When tetragonal TaV2C3 in No. 129 is calculated with PBEsol, the bulk elastic modulus is 323 GPa.
We ran PBEsol on trigonal BaMoBiO6 in No. 149 and found that its bulk elastic modulus is 74 GPa.
When tetragonal Ni2PdIn in No. 123 is calculated with SevenNet-l3i5 (machine-learned potential), the bulk elastic modulus is 137 GPa.
When tetragonal WPt2Cu in No. 123 is calculated with PET-OMAD-S (machine-learned potential), the bulk elastic modulus is 232 GPa.
We ran PBEsol on LiGaSTe in Cc and found that its bulk elastic modulus is 37 GPa.
We ran PBEsol on HfPtPdCu in I-4m2 and found that its bulk elastic modulus is 205 GPa.
We ran PBEsol on ZnPtH6 in R-3 and found that its bulk elastic modulus is 33 GPa.
We ran r2SCAN on monoclinic Y6InGa2P3 in No. 12 and found that its bulk elastic modulus is 67 GPa.
When orthorhombic TiIr5 in No. 65 is calculated with PBEsol, the bulk elastic modulus is 343 GPa.
We ran PBEsol on tetragonal Sb3O4I in No. 123 and found that its bulk elastic modulus is 74 GPa.
We ran PET-MAD-S 1.6 (machine-learned potential) on rhombohedral Ga3Al2P2Sb3 in No. 160 and found that its bulk elastic modulus is 59 GPa.
We ran HSE06 on tetragonal Au2AgZn in No. 123 and found that its bulk elastic modulus is 118 GPa.
When LuCuGe in P63mc is calculated with HSE06, the bulk elastic modulus is 97 GPa.
We ran HSE06 on monoclinic Nb4AsP3 in No. 5 and found that its bulk elastic modulus is 202 GPa.
When SrCdZnSi2 in I-4m2 is calculated with PBEsol, the bulk elastic modulus is 67 GPa.
When hexagonal BaHgSn in No. 187 is calculated with PBEsol, the bulk elastic modulus is 37 GPa.
We ran PBEsol on tetragonal Sc2Ag3 in No. 139 and found that its bulk elastic modulus is 98 GPa.
We ran PBEsol on Cu2ZnI4 in P-42m and found that its bulk elastic modulus is 28 GPa.
When trigonal In5AlP6 in No. 156 is calculated with PBEsol, the bulk elastic modulus is 70 GPa.
When CsNaAg2Se2 in P-3m1 is calculated with PET-OMAD-S (machine-learned potential), the bulk elastic modulus is 32 GPa.
When tetragonal Pd2Ni4ZnCd5 in No. 139 is calculated with PBEsol, the bulk elastic modulus is 141 GPa.
We ran PBEsol on tetragonal K2SrLa3Ca6 in No. 107 and found that its bulk elastic modulus is 13 GPa.
When trigonal LiPd2Cu9 in No. 164 is calculated with PET-OMat-S (machine-learned potential), the bulk elastic modulus is 128 GPa.
When triclinic Ir4Bi3SbP4 in No. 1 is calculated with PBEsol, the bulk elastic modulus is 150 GPa.